When substitutional Mo on the Ti site in orthorhombic TiCaO3 (Pnma, #62) (Mo doping level: 12.5%) is calculated with DSH, the theoretical widest gap near the Fermi level is 2.334 eV, the theoretical gap between filled and empty levels is 1.904 eV and the net spin moment of the cell is 2 μB. As measured, undoped TiCaO3 (perovskite, Pnma) has a band gap of 3.56 eV. We ran DFT-r2SCAN on Sc3LuH4O4Se4 (Cm, #8) and found that its formation energy is -2.04 eV per atom. When InMg2N(11-20) surface (R-3m, #166) (slab thickness = 4.8 Å) is calculated with TM, the density of states within about 0.2 eV of the Fermi level is 0.339 states/eV per atom. When a neutral vacancy on the Co sublattice (next to 10 Co and 2 Ni) in NiCo5 (P-62m, #189) (36 atoms per supercell) is calculated with DFT-PBEsol, the density of states within about 0.4 eV of the Fermi level is 0.967 states/eV per atom, the spin polarisation near the Fermi level is -53.99 %, the net spin moment of the cell is 51.16 μB and the largest spin moment on one atom is 1.720 μB. When AgCo3 (P-6m2, #187) is calculated with WC, the magnetic moment is 1.18 μB per atom. When Sn3ZrSe8 (P2/m, #10) is calculated with r²SCAN+D3(BJ), the volume is 26.4 Å³ per atom. When Mo3S4Te2 (Cm) is calculated with vdW-DF2, the volume is 23.0 Å³ per atom. When Y4PoTe3 (Pm-3m, #221) is calculated with PET-MAD-S 1.6 (machine-learned potential), the bulk modulus is 59 GPa.